Cs4RbAuO2Se [P4/mmm] | DFT-r2SCAN | elastic modulus C33 52.67 GPa | elastic modulus C44 6.02 GPa | Poisson's ratio (Voigt–Reuss–Hill average) 0.323 | longitudinal wave velocity of the polycrystalline aggregate 2.679 km/s | shear sound speed (polycrystalline) 1.370 km/s | θD from the mean sound velocity 137.5 K
TiMoInC [P6₃mc, #186] | DFT-r2SCAN | elastic modulus C33 286.8 GPa | elastic modulus C44 107.3 GPa | Poisson's ratio (Voigt–Reuss–Hill average) 0.231 | longitudinal wave velocity of the polycrystalline aggregate 6.297 km/s | shear sound speed (polycrystalline) 3.723 km/s | θD from the mean sound velocity 501.9 K
BeAg₂GeO₄ [I4̄, #82] | DFT-PBEsol | elastic modulus C33 139.6 GPa | elastic modulus C44 11.80 GPa | Poisson's ratio (Voigt–Reuss–Hill average) 0.423 | longitudinal wave velocity of the polycrystalline aggregate 4.952 km/s | shear sound speed (polycrystalline) 1.805 km/s | θD from the mean sound velocity 269.2 K
PbSnO3 [R-3] | DFT-r2SCAN | elastic modulus C33 14.86 GPa | elastic modulus C44 14.22 GPa | Poisson's ratio (Voigt–Reuss–Hill average) 0.237 | longitudinal wave velocity of the polycrystalline aggregate 3.039 km/s | shear sound speed (polycrystalline) 1.784 km/s | θD from the mean sound velocity 228.2 K
TaNbNi [P4/nmm, #129] | DFT-PBEsol | elastic modulus C33 326.3 GPa | elastic modulus C44 67.88 GPa | Poisson's ratio (Voigt–Reuss–Hill average) 0.353 | longitudinal wave velocity of the polycrystalline aggregate 4.966 km/s | shear sound speed (polycrystalline) 2.364 km/s | θD from the mean sound velocity 319.9 K
Mo₄AuGeC₂ [P6̄m2, #187] | DFT-r2SCAN | elastic modulus C33 322.8 GPa | elastic modulus C44 72.09 GPa | Poisson's ratio (Voigt–Reuss–Hill average) 0.349 | longitudinal wave velocity of the polycrystalline aggregate 5.633 km/s | shear sound speed (polycrystalline) 2.716 km/s | θD from the mean sound velocity 380.5 K
YScSb [I4/mmm] | N12 | elastic modulus C33 164.3 GPa | elastic modulus C44 47.86 GPa | Poisson's ratio (Voigt–Reuss–Hill average) 0.238 | longitudinal wave velocity of the polycrystalline aggregate 4.916 km/s | shear sound speed (polycrystalline) 2.882 km/s | θD from the mean sound velocity 328.0 K
CaTa₇O₉ [P4/mmm, #123] | DFT-HSE06 | elastic modulus C33 416.8 GPa | elastic modulus C44 77.24 GPa | Poisson's ratio (Voigt–Reuss–Hill average) 0.275 | longitudinal wave velocity of the polycrystalline aggregate 6.013 km/s | shear sound speed (polycrystalline) 3.351 km/s | θD from the mean sound velocity 479.2 K
TiRh₄Zn₂Ge [P4/mmm, #123] | DFT-HSE06 | elastic modulus C33 285.2 GPa | elastic modulus C44 95.48 GPa | Poisson's ratio (Voigt–Reuss–Hill average) 0.322 | longitudinal wave velocity of the polycrystalline aggregate 5.714 km/s | shear sound speed (polycrystalline) 2.930 km/s | θD from the mean sound velocity 410.0 K
La2SiBr2 [R-3m] | optB88-vdW | elastic modulus C33 30.54 GPa | elastic modulus C44 10.76 GPa | Poisson's ratio (Voigt–Reuss–Hill average) 0.262
Ni₂CuIn₄ [R3̄m, #166], on the lattice of Ni2AuIn4 | DFT-PBEsol | elastic modulus C33 90.77 GPa | elastic modulus C44 35.15 GPa | Poisson's ratio (Voigt–Reuss–Hill average) 0.354 | longitudinal wave velocity of the polycrystalline aggregate 3.567 km/s | shear sound speed (polycrystalline) 1.695 km/s | θD from the mean sound velocity 211.5 K
Zr₆RuGa₂ [P6̄2m, #189] | HSEsol | elastic modulus C33 194.7 GPa | elastic modulus C44 63.04 GPa | Poisson's ratio (Voigt–Reuss–Hill average) 0.293 | longitudinal wave velocity of the polycrystalline aggregate 5.229 km/s | shear sound speed (polycrystalline) 2.827 km/s | θD from the mean sound velocity 347.8 K